Calculated properties

Task: estimate the rev-vdW-DF2 result for SiClN(C(CH3)(NCH3))(CH3) adsorbed on Ni/Si-terminated NiSi(010) (axes b < a < c) (remark: some starts fell apart, so it may be short-lived).
Answer: shortest N–Si bond length between adsorbate and surface 1.79 Å, shortest C–Si bond length between adsorbate and surface 1.97 Å, shortest Si–Ni bond length between adsorbate and surface 2.30 Å, shortest Si-Si bond length at the adsorbate/surface interface 2.36 Å, maximum C-N bond length within the adsorbate 1.50 Å and intra-adsorbate C–C bond length 1.53 Å

Task: estimate the rev-vdW-DF2 result for NH2 adsorbate on the silicon-terminated (112) face of tetragonal-phase MoSi2.
Answer: shortest N–Si bond length between adsorbate and surface 1.72 Å and internal N-H bond length of the adsorbate 1.02 Å